DFT results

zinc blende gallium arsenide, complex of a Sn-for-Ga substitution and a vacancy on the As sublattice, charge 0, atom: Sn with 3 As at 2.68 to 2.72 Å, part of the defect | r2SCAN ΔSCF (remark: such values missed their lab check, which had only other elements; one k-point can split like atoms by about 0.3 eV) | core-level Sn 3d binding-energy shift (relative to Sn on Ga's site at charge +1): -1.11 eV | initial-state part of the Sn 3d shift (relative to Sn on Ga's site at charge +1): -1.10 eV | final-state (screening) part of the Sn 3d shift (relative to Sn on Ga's site at charge +1): -0.01 eV
monoclinic hafnium oxide, complex of a Sn-for-Hf substitution and a Ta-for-Hf substitution, charge +1, atom: Sn with 7 O at 2.02 to 2.51 Å, part of the defect | HSE06 ΔSCF on r2SCAN geometries (remark: such values missed their lab check, which had only other elements) | core-level Sn 3d binding-energy shift (relative to Sn on Hf's site at charge 0): 0.20 eV
diamond cubic silicon, complex of a substitutional Pt dopant and a substitutional Sn dopant, charge +2, atom: Sn with 3 Si at 2.55 to 2.56 Å and 1 Pt at 2.59 Å, part of the defect | r2SCAN ΔSCF (remark: such values missed their lab check, which had only other elements; one k-point can split like atoms by about 0.3 eV; less sure, as charge may have moved towards the hole) | core-level Sn 3d binding-energy shift (relative to Sn on Si's site at charge 0): 0.75 eV | final-state (screening) part of the Sn 3d shift (relative to Sn on Si's site at charge 0): -0.16 eV
α-tin monoxide, Y-for-Sn substitution, charge +1, atom: Sn with 4 O at 2.18 to 2.22 Å, 3.8 Å from the defect | r2SCAN ΔSCF (remark: such values missed their lab check, which had only other elements) | core-level Sn 3d binding-energy shift (relative to the perfect crystal): 0.32 eV | initial-state part of the Sn 3d shift (relative to the perfect crystal): 0.34 eV | final-state (screening) part of the Sn 3d shift (relative to the perfect crystal): -0.02 eV